Computed values

reaction RhO(MeCp)* → RhO* + (MeCp)* on Rh(211) by rev-vdW-DF2 → stretched Rh-C bond length in the TS geometry (bond breaking) 2.15 Å, ν‡ (magnitude of the imaginary frequency, fixed slab) 119 cm-1, net atomic Bader charges summed over the adsorbate in the transition state -0.76 e, ZPE difference between transition state and initial state -0.09 eV